crystal; symmetry; system; theory; remark; lattice thermal conductivity at 300 K (with only the defect's mass change) [W/(m K)]
4H-SiC; P63mc; V on Si's site, 4H polytype, quasi-cubic (k) Si site, charge -1, 2 unpaired electrons, no free-carrier scattering, 1e20 defects/cm³, averaged over directions; r2SCAN + T-matrix and Boltzmann transport; "this method missed its lab check on dopants that give free carriers; leaves out scattering by the defect's spin or reorientation"; 307